Simulation summary

bare Ru(0001) surface, reaction [C5H9O2]* + Hf(NMe2)4 → NMe2* + [C5H9O2]Hf(NMe2)3* (Hf(NMe2)4 = tetrakis(dimethylamido)hafnium) at a full inhibitor layer of pivalic acid (bound by tBuCOOH → C5H9O2* + ½ H2; 3.8 per nm²), 1.57 nm² surface unit cell, gas-phase pressure of 10 Pa by transition-state theory on rev-vdW-DF2//r2SCAN+rVV10 (remark: not checked against measurements; a chelated product may be lower; a product has no bond to the surface, and might desorb; with estimated vibrations) => log10 of the site-normalized net reaction rate in s⁻¹ at 150 °C, with competing channels neglected -29.4, log10 of the site-normalized net reaction rate in s⁻¹ at 250 °C, with competing channels neglected -25.1, log10 of the site-normalized net reaction rate in s⁻¹ at 350 °C, with competing channels neglected -22.1
bare W(110), reaction Hf(NMe2)4 → Hf(NMe2)3* + NMe2* (Hf(NMe2)4 = tetrakis(dimethylamido)hafnium) at a full inhibitor layer of HCOOH (bound by HCOOH → CHO2* + ½ H2; 7.4 per nm²), less one molecule per cell,, 1.48 nm² cell, gas at 10 Pa by transition-state theory on r2SCAN+rVV10 (remark: not checked against measurements; the inhibitors move aside, over an unknown barrier; the product can fall back, so it assumes a further step that takes 1 s; with estimated vibrations) => log10 of the site-normalized net reaction rate in s⁻¹ at 150 °C, with competing channels neglected -17.3, log10 of the site-normalized net reaction rate in s⁻¹ at 250 °C, with competing channels neglected -17.8, log10 of the site-normalized net reaction rate in s⁻¹ at 350 °C, with competing channels neglected -18.1
bare Mo(110), reaction HfCpCl3 → Hf(C5H5)Cl2* + Cl* (HfCpCl3 = trichloro(cyclopentadienyl)hafnium), 1.12 nm² cell, gas at 10 Pa by transition-state theory on optB88-vdW//r2SCAN+rVV10 (remark: r2SCAN+rVV10 missed its lab check on sticking probabilities; an upper limit; no saddle was found; the adsorbed molecule has a nearly broken bond) => log10 of the site-normalized net reaction rate in s⁻¹ at 150 °C, with competing channels neglected 4.1, log10 of the site-normalized net reaction rate in s⁻¹ at 250 °C, with competing channels neglected 4.1, log10 of the site-normalized net reaction rate in s⁻¹ at 350 °C, with competing channels neglected 4.1, log10 of the site-normalized net reaction rate in s⁻¹ at 450 °C, with competing channels neglected 4.0
amorphous SiO2 with 4.1 OH per nm², reaction O-H* + HfCp(NMe2)3 → O-Hf(C5H5)(NMe2)2* + HNMe2 (HfCp(NMe2)3 = (cyclopentadienyl)tris(dimethylamido)hafnium) at a full inhibitor layer of 2,2,6,6-tetramethyl-3,5-heptanedione (enol) (bound by Hthd + OH* → C11H19O2* + H2O; 1.4 per nm²), less one molecule per cell,, 1.45 nm² cell, gas at 10 Pa by transition-state theory on r2SCAN+rVV10 (remark: not checked against measurements; from a constrained structure, not a true saddle; one patch of a glass that a learned potential made; the slab has a lower form; with estimated vibrations) => log10 of the site-normalized net reaction rate in s⁻¹ at 150 °C, with competing channels neglected 4.1, log10 of the site-normalized net reaction rate in s⁻¹ at 250 °C, with competing channels neglected 3.5, log10 of the site-normalized net reaction rate in s⁻¹ at 350 °C, with competing channels neglected 2.3